Computed values

With DFT-PBE, we obtain for FeGaAl₁₁ in Cm a formation energy of -0.08 eV/atom.